Formula & Space group & Method & CBM effective mass [m_0] \\
\hline
Pr2HfS5 & Pnma & DFT (r2SCAN) & 0.62 \\
FeNbO$_4$ (iron orthoniobate) & Pna2$_1$, orthorhombic & r2SCAN+U & 6.10 \\